{"compound": "orthorhombic La₂PdCu₃Al₄", "space_group": "#21", "system": "Ag dopant on a Cu site (Ag_Cu) (4-fold site), 1 out of 9", "method": "DFT (PBEsol)", "unit-cell parameter a [Å]": 6.064, "b-axis lattice constant [Å]": 6.051, "unit-cell parameter c [Å]": 10.15, "mean dopant-site bond length (CN = 4) [Å]": 2.608, "volume change per atom [%]": 0.924}
{"compound": "γ-MnO2", "space_group": "C2/m", "system": "(001) surface, 19.6 Å film", "method": "HSE06 hybrid DFT", "remark": "not the ground state", "mean NN distance [Å]": 1.858, "film thickness (nucleus to nucleus) [Å]": 19.57, "shortest interatomic distance [Å]": 1.801}
{"compound": "tetragonal Hf₄SnGe", "space_group": "#124", "system": "(101) surface plane, 4.2 Å thick layer", "method": "optPBE-vdW", "remark": "doubtful: it includes the strain energy of another functional's geometry", "E_surf [J m⁻²]": 1.68}
{"compound": "tetragonal Cr₂Rh₃Zn", "space_group": "#123", "method": "r2SCAN meta-GGA", "N(E) within ~0.2 eV of EF [states/eV per atom]": 0.791, "spin polarization near EF [%]": 65.79, "GH [GPa]": 71.75, "polycrystalline Young's modulus (Hill) [GPa]": 191.6, "C11 [GPa]": 230.4, "C12 [GPa]": 170.9}
{"compound": "PdAuIn₂", "system": "(110) surface slab, approx. thickness 12 Å, Sb instead of the outermost In", "method": "HSE06 hybrid DFT", "computed band gap [eV]": 0.00}
{"compound": "monoclinic Cd₅SSe₂Te₂", "space_group": "#8", "method": "r2SCAN meta-GGA", "hole effective mass (harmonic mean over directions) [mₑ]": 0.242}
{"compound": "trigonal W₂AgCuAl₈", "space_group": "#149", "method": "r²SCAN+SOC", "N(E) within ~0.4 eV of EF [states/eV per atom]": 0.459}
{"compound": "monoclinic W₂ReS₅Se", "space_group": "#8", "method": "r²SCAN+D3(BJ)", "E_f [eV atom⁻¹]": -0.73}
{"compound": "Ti3Te", "system": "(111) film, about 7 Å thick, with Sn for the outermost Ti", "method": "PBEsol+DMFT", "largest screened d-shell local moment in the paramagnetic phase [μ_B]": 0.205, "largest instantaneous d-electron local moment [μ_B]": 1.657, "quasiparticle mass enhancement": 1.104}
{"compound": "orthorhombic La₄RuIr", "space_group": "#65", "system": "(100) surface plane, 4.7 Å thick layer", "method": "r2SCAN meta-GGA", "remark": "doubtful", "N(E) within ~0.2 eV of EF [states/eV per atom]": 1.041}
{"compound": "hexagonal Ba₃Ca₃As₂P₄", "space_group": "#189", "system": "neutral Ba monovacancy (V_Ba), relative to the pure elements, supercell of 36 atoms", "method": "SevenNet-l3i5 (machine-learned potential)", "E_form [eV]": 3.04}
{"compound": "tetragonal Pt₉Zn₂In", "space_group": "#123", "system": "neutral Pt monovacancy (V_Pt) (site 2 of 4), relative to the pure elements, supercell of 24 atoms", "method": "HSE06 hybrid DFT", "remark": "doubtful: it includes the strain energy of another functional's geometry", "E_form [eV]": 1.51}
{"compound": "Hf4Fe", "space_group": "I4/m", "system": "(100) surface, 7.7 Å film", "method": "r2SCAN meta-GGA", "net spin moment [Bohr magnetons per atom]": 0.15}
{"compound": "orthorhombic In₇Sn₅", "space_group": "#25", "method": "PBEsol+D3(BJ)", "N(E) within ~0.4 eV of EF [states/eV per atom]": 0.444}
{"compound": "tetragonal Ni₈Te", "space_group": "#139", "method": "SevenNet-0 (machine-learned potential)", "bulk modulus [GPa]": 191}
{"compound": "cubic SrCu₃O₄", "space_group": "#223", "system": "Ga dopant on a Cu site (Ga_Cu), 1 out of 12", "method": "MACE-MPA-0 (machine-learned potential)", "substitutional energy [eV]": -1.89}
{"compound": "rhombohedral CrAlF₆", "space_group": "#148", "system": "(112̄0) surface plane, 7.4 Å thick layer", "method": "r²SCAN+rVV10", "net spin moment [Bohr magnetons per atom]": 0.38}
{"compound": "orthorhombic LaCrSe₃", "space_group": "#62", "system": "(010) surface plane, 7.9 Å thick layer", "method": "SOGGA", "workfunction [eV]": 4.42}
{"compound": "tetragonal NbPt₅Pd₂", "space_group": "#139", "system": "Mo dopant on a Nb site (Mo_Nb), 1 out of 5", "method": "optB86b-vdW", "remark": "doubtful: it includes the strain energy of another functional's geometry", "substitutional energy [eV]": 1.73}
{"compound": "monoclinic MoSn₃S₄Te₄", "space_group": "#8", "system": "Se dopant on a Te site (Se_Te) (4-fold site), 1 out of 8", "method": "r²SCAN+SOC", "remark": "doubtful: the cells may differ in a second way, such as a distortion that only some of them made, so their differences needn't come from the stated change", "N(E) within ~0.4 eV of EF [states/eV per atom]": 0.381}
{"compound": "Pb3SnSe4", "space_group": "P-1", "method": "r2SCAN meta-GGA", "computed largest gap near EF [eV]": 0.341, "computed electronic gap between occupied and empty levels [eV]": 0.341}
{"compound": "rhombohedral BaIrZnIn", "space_group": "#160", "system": "neutral Ba monovacancy (V_Ba), relative to the pure elements, supercell of 32 atoms", "method": "r2SCAN meta-GGA", "E_form [eV]": 2.78}
{"compound": "monoclinic K₂CdPbO₄", "space_group": "#10", "system": "neutral Pb on the Cd site (Pb_Cd), calculated in a cell of 32 atoms", "method": "HSE06 hybrid DFT", "remark": "doubtful", "computed largest gap near EF [eV]": 1.178}
{"compound": "monoclinic Si", "space_group": "#12", "system": "(010) surface plane, 7.7 Å film with H-terminated surfaces", "method": "r²SCAN+rVV10", "CBM depth below vacuum [eV]": 3.11}
{"compound": "Cd2Zn3Te5", "space_group": "R3m", "system": "Se substituting for Te (site 4 of 5), 1 in 20", "method": "r2SCAN meta-GGA", "unit-cell parameter a [Å]": 4.423, "unit-cell parameter c [Å]": 54.62, "mean dopant-site bond length (CN = 4) [Å]": 2.546, "volume change per atom [%]": -1.023}
{"compound": "monoclinic Zn₆S₅Se", "space_group": "#5", "system": "(100) surface plane, 17.2 Å thick layer", "method": "r2SCAN meta-GGA", "CBM depth below vacuum [eV]": 3.53}
{"compound": "trigonal In₃AlP₂As₂", "space_group": "#156", "system": "neutral P on the Al site (P_Al), relative to the pure elements, supercell of 32 atoms", "method": "SCAN+rVV10", "remark": "doubtful: it includes the strain energy of another functional's geometry", "E_form [eV]": 2.86}
{"compound": "monoclinic CaTeO₄", "space_group": "#13", "system": "Mg dopant on a Ca site (Mg_Ca), 1 out of 8", "method": "r2SCAN meta-GGA", "unit-cell parameter a [Å]": 5.133, "b-axis lattice constant [Å]": 5.792, "unit-cell parameter c [Å]": 5.215, "mean dopant-site bond length (CN = 6) [Å]": 2.193, "volume change per atom [%]": -2.040}
{"compound": "HMnCl₃", "system": "free-standing 2D crystal", "method": "HSE12", "computed largest gap near EF [eV]": 5.465, "computed electronic gap between occupied and empty levels [eV]": 5.465, "largest on-site spin moment [μ_B]": 4.627}
{"compound": "monoclinic LiRuPb₂O₆", "space_group": "#14", "system": "Cl dopant on an O site (Cl_O) (site 3 of 3), 1 out of 24", "method": "r2SCAN meta-GGA", "substitutional energy [eV]": 1.02}
{"compound": "triclinic Na₃Cu₃P₂Se₈", "space_group": "#1", "method": "DFT (PBEsol)", "atomic volume [A^3/atom]": 23.1}
{"compound": "orthorhombic In₄TeS₃", "space_group": "#42", "method": "r²SCAN-L", "atomic volume [A^3/atom]": 28.2}